First-principles data

rev-vdW-DF2 run on α-cristobalite SiO2(101) with 4.9 single silanols per nm², band of the bend of OH bonded to Hf (one mode per cell) at the reacting site after the step Hf-O-H* + Ti(OMe)4 → Hf-O-Ti(OMe)3* + MeOH (earlier: HfCl4 binds at O-H and loses Cl as HCl, then H2O replaces the grafted group's Cl with OH, releasing HCl (three times)), 1.6 nm² cell (remark: not checked against measurements; the product may have lower forms; less sure, as it couples to atoms that were held) finished: I_IR per cell (E ⊥ surface) = 67 km/mol
r2SCAN+rVV10 run on amorphous InGaZnO4 surface with 6.9 OH groups per nm², band of the antisymmetric Ga-O stretch of O bonded to three Ga and Zn (mixed with the Zn-O stretch of O bonded to three Ga and Zn; one mode per cell) at the reacting site before the step O-GaMe2* + H2O → O-GaMe(OH)* + CH4 (earlier: GaMe3 binds at O-H and loses Me as CH4), 1.2 nm² surface cell (remark: not checked against measurements; one small patch, and a learned potential made the glass; less sure, as it couples to atoms that were held) finished: I_IR per cell (E ⊥ surface) = 0.1 km/mol
r2SCAN+rVV10 run on aminated monoclinic HfO2(001) with surface densities of 3.8 bridging NH2/nm² and 3.8 bridging OH/nm², band of the bend of OH bonded to two Hf (the lower in wavenumber of 2 such; one mode per cell) at the reacting site before the step N-H* + SiMe3(NMe2) → N-SiMe3* + HNMe2, 1.1 nm² surface cell (remark: not checked against measurements) finished: I_IR per cell (E ⊥ surface) = 13 km/mol
rev-vdW-DF2 run on β-Si3N4(0001) with NH2 and NH coverages of 6.0 and 6.0 nm⁻², band of the N-H stretch of NH bonded to Hf and Si (one mode per cell) at the reacting site after the step N-H* + N-HfCl3* → (N)2HfCl2* + HCl (earlier: HfCl4 binds at N-H and loses Cl as HCl), 1.5 nm² surface cell (remark: not checked against measurements; the product may have lower forms) finished: I_IR per cell (E ⊥ surface) = 0.3 km/mol
PBEsol run on otherwise H-covered Si(001)-2×1, band of the symmetric Ge-H stretch of GeH3 bonded to Si (one mode per cell) at the reacting site after the step Ge2H6(g) → GeH3* + GeH3* (at the two atoms of one dimer (bare Si and bare Ge)), 2.4 nm² cell (remark: not checked against measurements; the product may have lower forms) finished: I_IR per cell (E ⊥ surface) = 18 km/mol
PBEsol run on GaN(10-10) slab with a single H adsorbed on every top-layer N and a single NH2 on every top-layer Ga, band of the rock of CH3 bonded to Si (the highest in wavenumber of 3 such; 3 modes per cell) at the reacting site after the step N-H* + SiMe3(NMe2) → N-SiMe3* + HNMe2, 1.0 nm² surface cell (remark: not checked against measurements; another conformer than in r2SCAN+rVV10; the product may have lower forms) finished: I_IR per cell (E ⊥ surface) = 14 km/mol
r2SCAN+rVV10 run on germanium (001) (clean, 2x1 reconstruction), band of the symmetric C-H stretch of CH3 bonded to Si (one mode per cell) at the reacting site after the step SiH3CH3(g) → SiH2CH3* + H* (at the two atoms of one dimer (bare Ge and bare Ge)), 2.6 nm² surface cell (remark: not checked against measurements; the product may have lower forms) finished: I_IR per cell (E ⊥ surface) = 0.0 km/mol
PBEsol run on clean Mo(110), band of the antisymmetric deformation of CH3 bonded to C (the lower in wavenumber of 2 such; one mode per cell) at the reacting site after the step ZnEt2 → ZnEt* + Et*, 1.1 nm² surface cell (remark: not checked against measurements; the product may have lower forms) finished: I_IR per cell (E ⊥ surface) = 0.3 km/mol
PBEsol run on clean Ru(0001), band of the scissor of NH2 bonded to two Ru (one mode per cell) at the reacting site before the step NH2* → NH* + H* (earlier: NH2 is adsorbed alone), 1.0 nm² surface cell (remark: not checked against measurements) finished: I_IR per cell (E ⊥ surface) = 33 km/mol
r2SCAN+rVV10 run on hydroxylated α-Al2O3(0001), with 15.3 bridging OH per nm², band of the C-H stretch of CH bonded to two C and Ru (the lower in wavenumber of 2 such; 3 modes per cell) at the reacting site after the step Ru(chd)(CO)3 → Ru(chd)(CO)2* + CO (chd = 1,3-cyclohexadiene), 1.4 nm² cell (remark: not checked against measurements; the product may have lower forms) finished: I_IR per cell (E ⊥ surface) = 11 km/mol